Crystal	Symmetry	System	Method	Remark	top zone-centre optical mode [1/cm]
Ti₂MoC	C2/m	keeping the Ti₂NbC lattice	MACE-MPA-0 (machine-learned potential)	without LO-TO splitting	560